Simulation summary

At the PET-OMat-S (machine-learned potential) level, MnCu$_{3}$Te$_{4}$ in P-43m shows a bulk modulus B$_{0}$ of 19 GPa.
According to DSH, CaPb$_{2}$Hf$_{3}$O$_{9}$ in Cmmm (under 4.5 GPa pressure) (remark: doubtful: differences from other cells or methods may come from unequal k-meshes, smearings or other settings) has a calculated lowest direct band-gap energy E$_{dir}$ of 5.002 eV.